Computed values

Within r²SCAN+rVV10, the Bi2O2Te(001) surface [#139] is found to have a surface energy per unit area of 0.65 J/m^2. the La10Sn4O3(100) surface [#139] was studied in DFT (r2SCAN), where its surface energy per unit area equals 0.83 J/m^2. The (001) surface of Ca2GaN [Cmcm] was studied in DFT (r2SCAN), where its surface energy per unit area equals 0.76 J/m^2. The (111) surface of Zr2Ga [I4/mcm] was studied in DFT (r2SCAN), where its surface energy per unit area equals 1.92 J/m^2. Within r²SCAN+rVV10, the Sr5ZrTi4O15(01-12) surface [#166] (remark: may be polar) is found to have a surface energy per unit area of 2.12 J/m^2. The (201) surface of LiMgAsO4 [Pnma] was studied in r²SCAN+U (remark: may be polar), where its surface energy per unit area equals 1.08 J/m^2. Within r²SCAN+rVV10, the Cu2GeTeS2(100) surface [#9] is found to have a surface energy per unit area of 0.51 J/m^2. Within r²SCAN+rVV10, the CuPt-type InGaP2(01-18) surface is found to have a surface energy per unit area of 0.89 J/m^2. the TmLu2Fe9(10-11) surface [#166] was studied in DFT (r2SCAN), where its surface energy per unit area equals 1.93 J/m^2. Within DFT (r2SCAN), the (301) surface of Mn6FeCo [P4/mmm] is found to have a surface energy per unit area of 2.01 J/m^2. Within r²SCAN+U, the (10-1) surface of BaMo3O10 [P21/c] is found to have a surface energy per unit area of 0.35 J/m^2. the Sr3MgSi8(11-20) surface [#155] was studied in DFT (r2SCAN), where its surface energy per unit area equals 0.75 J/m^2. Within r²SCAN+rVV10, the TlHClF(112) surface [#46] is found to have a surface energy per unit area of 0.27 J/m^2. Within DFT (PBEsol), the Sm3NiSi2(101) surface [#62] (spin polarization neglected) is found to have a surface energy per unit area of 1.01 J/m^2. Within r²SCAN+rVV10, the Y2Bi2O(201) surface [#12] is found to have a surface energy per unit area of 0.75 J/m^2. Within DFT (r2SCAN), the (110) surface of Ni6GaSi [Fm-3m] is found to have a surface energy per unit area of 2.29 J/m^2.